[r2SCAN+rVV10//rev-vdW-DF2] surface reaction CH3OH* → CH3O* + H* over Ru(0001) at a Me-amd coverage of 3.1 per nm², 1.59 nm² cell, Me-amd: N,N'-dimethylacetamidinate (remark: not checked against measurements): energy of reaction with all species adsorbed separately = -0.67 eV
[r2SCAN-D4//ωB97X-D3(BJ)] the reactant complex of the gas-phase ligand exchange ScCl3 + Si(CH3)3(N(CH3)2) → Sc(N(CH3)2)Cl2 + SiCl(CH3)3, singlet (remark: not checked against measurements): enthalpy change from the free reactants at 298 K = -166.5 kJ/mol
[PBEsol on HSE06 geometries] wurtzite AlN (space group P63mc), pair made of S on the N site and Zn on the Al site, charge +1, spin 1/2, about Cs symmetry, nucleus: Zn with 3 N at 1.91 to 2.14 Å and 1 S at 2.23 Å, part of the defect, 2.14 Å from the atom with the most spin (remark: the sign means little, as η is near 1): zinc-67 nuclear quadrupole coupling constant (NQCC) = -37.4 MHz
[TASK] As vacancy close to the interface between Al2O3 and the As-terminated In0.5Ga0.5As(001) surface, d = 3.8 Å from interface 1 on the In0.5Ga0.5As side, upper In0.5Ga0.5As (001) face with As termination contacting Al2O3, 2×Ga + 2×In coordination (remark: one site in one model; a metastable level in HSE06; includes a wider rearrangement of the stack; not converged with the cell's size; the same calculation in HSE06 missed its lab check): E(0/-1) − E_V, with E_V of In0.5Ga0.5As = 0.37 eV, E(-1/-2) − E_V, with E_V of In0.5Ga0.5As = 0.45 eV
[PBEsol (partly with r2SCAN force constants) + T-matrix and Boltzmann transport] diamond-cubic Ge (space group Fd-3m), Mn on a lattice site, charge q = 0, 2S = 3, n_def = 1×10²⁰ cm⁻³ (remark: the same calculation in r2SCAN missed its lab check; leaves out scattering by the defect's spin or reorientation; from a small supercell, whose images affect the defect strongly; the host's gap nearly or wholly closes in this functional): mean phonon scattering rate at 0.5 THz due solely to defect-induced IFC changes = 0.43 ns⁻¹, mean phonon scattering rate at 1 THz due solely to defect-induced IFC changes = 16 ns⁻¹, mean phonon scattering rate at 1.5 THz due solely to defect-induced IFC changes = 140 ns⁻¹, mean phonon scattering rate at 2 THz due solely to defect-induced IFC changes = 93 ns⁻¹, mean phonon scattering rate at 3 THz due solely to defect-induced IFC changes = 72 ns⁻¹, mean phonon scattering rate at 4 THz due solely to defect-induced IFC changes = 12 ns⁻¹
[one-shot HSE06 on r2SCAN+rVV10 orbitals and geometries] a free-standing (100) film of 6 cation layers cut from cubic (fluorite, Fm-3m) CeO2, with 1 × (O replaced by 2 F) on each face per 29 Å² cell (remark: this method missed its lab check; the k-mesh can miss a band edge): bulk-referenced ionization potential (average of the two surfaces) = 8.54 eV
[RPBE ΔSCF on r2SCAN+rVV10 geometries] uncovered (111) face of rhodium, S atom (bonded to H and C, and to 2 Rh of the surface) of intact adsorbed MeSH, 1.01 nm⁻² coverage (remark: its lab check passed, but had no case like this; at best metastable, as a reacted form is lower): BE(S 2p3/2) relative to the Fermi edge with single-line experimental calibration = 164.13 eV
[HSE06] rutile SnO2 (space group P42/mnm), Ga on the Sn site, total magnetic moment 2 μB for q = +1 and 1 μB for q = 0, metastable configuration at q = 0: (+/0) level relative to the valence band maximum = 0.40 eV, (+/0) level's depth below the conduction band minimum = 2.46 eV
[rev-vdW-DF2] ring ligand detachment from adsorbed Ru(cyclo[CCHCHCHCHCH]) to form Ru* and cyclo[CCHCHCHCHCH]* on the mixed Al–Ru termination of RuAl(110) (remark: this method puts whole depositions too far uphill; an adsorbate's ring lies on the surface, and has nearly left its metal): energy of reaction with all species adsorbed separately = 0.99 eV
[r²SCAN] C substituting for Si at the coincidence interface of tetragonal WSi2(110) with Ta-terminated WC-type TaN(0001), solute on an Si site 0.3 Å from the interface, one per 0.71 nm², 4:9 cell match, 0.2° rotation, TaN strain 3.1% and 2.3% (remark: not checked against measurements; an idealized interface, with no sites tried inside the TaN; the solute relaxes over 1 Å off that site): solute segregation energy, referenced to a substitutional site in bulk WSi2 (negative values favour segregation) = -2.11 eV
[HISS] low quartz (SiO2), pair made of C on the Si site and Ge on the Si site, M_tot = 1 μ_B at q = +1, M_tot = 0 μ_B at q = 0 (remark: from an extrapolated curve; such values missed their lab check): Franck–Condon relaxation energy in charge state +1 after a vertical transition from charge state 0 = 2.69 eV
[r2SCAN+rVV10] Sn2/H-Si(111), with one H on every top Si atom, lowest-energy geometry found, no chemical reaction with the support (remark: this method missed its lab check; the intact adatom is only metastable; rests on an intact structure that is metastable against reacting with the surface): per-atom dissociation energy of the supported cluster into isolated adatoms = 0.78 eV, binding energy of one atom to the rest of the adsorbed cluster, relative to an isolated adatom (positive if bound) = 1.57 eV
[r²SCAN] W substituting for Si at the (114)[1-10] symmetric tilt grain boundary in C11b MoSi2, substituting on the most compressed Si site, one solute atom per 0.81 nm² (remark: not checked against measurements): solute segregation energy, referenced to a substitutional site in bulk MoSi2 (negative values favour segregation) = -1.28 eV
[PW6B95-D3(BJ)//ωB97X-D3(BJ)] pre-reaction complex of the gas-phase ligand exchange NbH2F3 + AlH3 → NbH3F2 + AlH2F, S = 0 (remark: not checked against measurements): enthalpy change from the free reactants at 298 K = -134.5 kJ/mol
[HSE06 on r2SCAN geometries] amorphous In-Ga-Zn oxide (In:Ga:Zn = 3:2:1), O atom (bonded to 2 In and 1 Ga; to 2 In and 2 Ga without the defect; 3.37 Å from the defect) at interstitial H (charge -1; as a hydroxyl; nearest metals Ga at 2.4 Å, In at 2.8 Å, In at 3.0 Å, In at 3.2 Å and Ga at 3.2 Å) (remark: such values missed their lab check; a learned potential made the glass; it may ionize in a larger cell; metals trap two of the electrons, and in HSE06 such forms are almost never as stable as charge +1; includes a lasting rearrangement of the glass): NQCC C_Q for ¹⁷O = -5.09 MHz
[r²SCAN] amorphous In-Zn oxide (In:Zn = 2:1), In atom (bonded to 5 O; 3.78 Å from the defect) at an O vacancy (charge +2; the missing O was bonded to 1 In and 3 Zn; nearest metals Zn at 1.8 Å, Zn at 2.0 Å, In at 2.7 Å, Zn at 2.7 Å and In at 3.3 Å) (remark: not checked against measurements; a learned potential made the glass; without the cell's charged background, about 0.2 eV higher per unit of positive charge; with the core hole its sign may differ): initial-state indium 1s core-electron binding energy minus its mean value in the film without defects = 0.32 eV, In 1s binding energy shift in the initial-state approximation, relative to the same atom without the defect = 0.22 eV
[r²SCAN] amorphous indium zinc oxide with an atomic In:Zn ratio of 1:5, In atom (bonded to 5 O; 3.15 Å from the defect) at interstitial H (charge -1; as H on metal; nearest metals Zn at 1.6 Å, In at 1.9 Å, Zn at 2.2 Å, Zn at 3.1 Å and In at 3.2 Å) (remark: such values missed their lab check, which had only other elements; a learned potential made the glass; usually not the lowest form at this charge; includes a lasting rearrangement of the glass): indium-115 quadrupolar coupling C_Q = -170 MHz, quadrupolar asymmetry = 0.34
[r2SCAN + Landauer transport] F at the Σ5 CSL twist boundary on the (001) plane of fcc Ir, substitutional solute on the Ir site, 2.71 atoms nm⁻² (remark: this method missed its lab check on pure metals' clean boundaries; the solute changed the boundary's structure; may not be converged): RA_doped − RA_clean = 0.152 fΩ m², RA = 0.756 fΩ m², mean electron reflection probability = 60.5 %, area-normalised Landauer conductance, G/A = 0.8001 ×10¹⁵ S/m²
[r2SCAN-D4/SMD//B3LYP-D4] aqueous-phase scission of the Si-N linkage of the cluster Si(NH2)F2-N(SiH3)2 (model for Si3N4) by HO2⁻, keeping the anion's O-O bond unbroken, plus 3 explicit H2O, etchant conc. 1 M, proceeding associatively (remark: this method missed its lab check): G_rel of the reactant complex (RC) at 25 °C, with the infinitely separated reactants set to zero = 20.5 kJ/mol, ΔG of the first intermediate (adduct) vs. separated reactants at 25 °C = -34.8 kJ/mol, G_rel of the 2nd TS (2 H transfers, T = 25 °C, zero at isolated reactants) = -15.4 kJ/mol, ΔG of the second intermediate vs. separated reactants (adduct, 25 °C) = -18.8 kJ/mol, free energy of adduct intermediate IM3 with respect to the isolated reactants at 25 °C = -10.6 kJ/mol, Gibbs free energy of the fourth intermediate (adduct) relative to the separated reactants at 25 °C = -63.4 kJ/mol
[PBE0-D3(BJ)//ωB97X-D3(BJ)] gas-phase dissociative ionization e⁻ + Hf(NMe2)3(SMe) → Hf(NMe2)2(SMe)⁺ + NMe2 + 2 e⁻ (remark: not checked against measurements): thermochemical reaction threshold ΔE(0 K) = 9.61 eV
[HSE06] •As≡Ga2Al dangling bond with an added Cl, near the Al2O3/GaAs(001) interface with As termination, depth 1.0 Å in GaAs from interface 2, between its lower As-terminated (001) face and Al2O3 (remark: one site in one model; the site was built around H, so may be tight; a lower structure may be missing; the passivant also bonds to other atoms; not checked against measurements): energy change upon passivation, with atoms supplied by or released as Cl2 molecules and the Fermi energy at the center of the GaAs bandgap (negative when exothermic) = -0.32 eV, energy of passivation by HCl with release of 1/2 H2 (exothermic if negative), Fermi level at mid-gap of GaAs = 0.66 eV
[LAK on r2SCAN geometries] CdTe (F-43m) at a substitutional I doping level of 9.0×10²⁰ cm⁻³ (Te-site dopant fraction x = 6.25%), periodically repeated neutral impurity, at the pure host's r2SCAN+rVV10 lattice constants, SOC not included (remark: not checked against measurements; the sampled k-points may miss some valleys): E_F − E_C = 1.087 eV
[HSE06+D3(BJ)] an S vacancy near the interface of h-BN on monolayer MoS2, 1.5 Å into the monolayer MoS2 from interface 1 (remark: one site in one model; shallow levels aren't counted; the defect moves or rebonds away from this site; includes a wider rearrangement of the stack; a broken-symmetry spin state): energetically favored charge state with E_F at the top of the valence band of monolayer MoS2 = 1 e, stable charge state with the Fermi level at the conduction band minimum of monolayer MoS2 = -1 e
[RPBE//rev-vdW-DF2] the reaction ScCp3* → Sc(cyclo[CCHCHCHCH])Cp2* + H* on Al/Sc-terminated Al3Sc(111) precovered with 10.3 Sc per nm², 2.03 nm² cell (remark: an adsorbed state may be short-lived; it may split as it lands; the barrier may be far too high, as the top wasn't joined to the reactant; no saddle, as the path falls straight to the products; further bonds break past the saddle): barrier along the proposed path, relative to the adsorbed reactant = 0.05 eV